Simulation summary

compound	symmetry	case	method	remark	mean distance from the Cd site to its first shell of neighbours [Å]
SnCd6SeTe6	Cm	in the unit cell of SnGe6SeTe6	DFT-PBE	doubtful: the result may have an error that comes from the set-up or the analysis	3.000